Calculated properties

Q: What does r2SCAN+rVV10 give for InRuO₄ (#14)?
A: The bulk modulus B_0 is 204 GPa.

Task: estimate the r²SCAN result for VFe4Co (P4/mmm).
Answer: bulk modulus B_0 166 GPa